orthorhombic Ti4CN (space group Cmmm), (100)-oriented surface, thickness t = 10.6 Å | r2SCAN (remark: doubtful: it includes the strain energy of another functional's geometry) | surface energy: 2.79 J/m2
orthorhombic Si2CGe (space group Pmc2_1), (110)-oriented surface, thickness t = 12.0 Å | PET-MAD-S 1.6 (machine-learned potential) | surface energy: 0.91 J/m2